Computed values

MgZnO2 (space group P3m1), Ga substituting for Zn (site 3 of 3), 16.7% Ga
functional: PBEsol+U
remark: doubtful
total spin magnetic moment of the cell: 0.152 μB
maximum site-projected spin moment: 0.043 μB